Computed values

InTi (P4/mmm), on the lattice of TiAl; PBEsol+DMFT; highest long-lived on-site d-electron moment in the paramagnetic (PM) phase: 0.280 μB; largest instantaneous d-electron local moment: 1.670 μB; quasiparticle mass enhancement: 1.300
CuMgCa (P4/nmm); MACE-MPA-0 (machine-learned potential) (remark: without LO-TO splitting); top zone-centre optical mode: 255 1/cm
Cu2Ag (P-3m1); r²SCAN+SOC; formation energy from the elements: 0.14 eV per atom
IrTaTi2 (P42/mmc); HSEsol; theoretical band gap: 0.00 eV
In4SiO8 (C2/m); HSE06; formation energy from the elements: -1.71 eV per atom
GaB2N2P (I-4m2), -0.5% biaxial strain in the (110) plane; PBEsol on HSE06 bands + spin-orbit coupling; isotropically averaged electron mobility μe at 300 K: 227.1 cm²/(V s); mean mobility of electrons parallel to the strained plane at T = 300 K: 177.3 cm²/(V s); mobility of electrons along the normal to the strained plane at T = 300 K: 326.8 cm²/(V s); hole mobility at 300 K averaged over x, y and z: 202.1 cm²/(V s); 300 K average hole mobility in the plane of the applied strain: 184.1 cm²/(V s); 300 K hole mobility in the direction normal to the strained plane: 238.1 cm²/(V s)
AgRu3Ti4 (Pmmm); GGA-PBEsol; K0: 202 GPa
L12 CrNi3 (Pm-3m), +2% uniaxial strain along [001]; LAK; N(E) within ~0.2 eV of EF: 0.984 states/eV per atom; Fermi velocity averaged over the Fermi surface: 2.290 10⁵ m/s; spin polarisation in the vicinity of the Fermi level: 50.73 %; maximum atom-resolved spin moment: 2.776 μB